According to PET-OMAD-S (machine-learned potential), Cs2AuAlI6 (P4/mmm) has a single-crystal elastic constant C44 of 7.26 GPa.
At the PBE0@PBE level, HfMoO5 (Pm) shows a computed VBM–CBM gap of 2.90 eV.
At the GW (G0W0 from PBE) level, HfTiS4 (P2/m) (remark: doubtful: the step to a band edge, which was taken from another method's bands, may not hold here) shows a computed VBM–CBM gap of 1.01 eV.
According to PET-MAD-S 1.6 (machine-learned potential), TaNbCN (P3m1) (at 7.5 GPa) has an average volume per atom of 10.6 Å3/atom.
According to r²SCAN, bct tin (I4/mmm) has an electronic density of states near the Fermi level (within about 0.4 eV) of 0.524 states/eV per atom and a largest normal-mode wavenumber at the simulation cell's Brillouin-zone center of 86.92 cm^-1.
According to PET-OMat-S (machine-learned potential), GaAlAsSb (R3m) has a Hill-averaged shear modulus G_H of 32.48 GPa, an E_Hill of 81.40 GPa, a single-crystal elastic constant C11 of 105.6 GPa, a single-crystal elastic constant C12 of 33.53 GPa, a single-crystal elastic constant C13 of 26.65 GPa and a single-crystal elastic constant C33 of 110.0 GPa.
According to SevenNet-l3i5+D3(BJ) (machine-learned potential), In3GaSe3S (P3m1) (biaxially strained by -0.75% in the (0001) plane) has an E_strained − E_unstrained of 0.828 meV/atom and an average in-plane stress (tensile positive) of -0.668 GPa.
According to GGA-PBEsol, BaSrTi2O6 (P4/mmm) (+3% biaxial strain in the (001) plane, other dimensions held) (remark: doubtful) has a hole eff. mass (directional harmonic avg.) of 1.184 m0.
At the GFN1-xTB (tight binding) level, Al4PAs3 (Cm) shows a Debye characteristic temperature from elastic data of 353.2 K.
At the MACE-MPA-0+D3(BJ) (machine-learned potential) level, CdZnSc4O8 (F-43m) (remark: without LO-TO splitting) shows a highest optical phonon frequency at Γ of 641 cm^-1.
At the GGA-PBE level, Mn3IrAl3Sn (P-6m2) (biaxially strained by -2.4% in the (0001) plane) shows a largest single-site spin moment (m_max) of 1.851 Bohr magnetons, an E_strained − E_unstrained of 18.30 meV/atom and an average in-plane stress (tensile positive) of -9.156 GPa.
According to GGA-PBE, CuZnSe2 (R3m) (biaxially strained by -1% in the (0001) plane) has an electronic density of states near the Fermi level (within about 0.2 eV) of 0.509 states/eV per atom, a ⟨v_F⟩ of 4.214 10⁵ m/s, an E_strained − E_unstrained of 1.441 meV/atom and an average in-plane stress (tensile positive) of -1.069 GPa.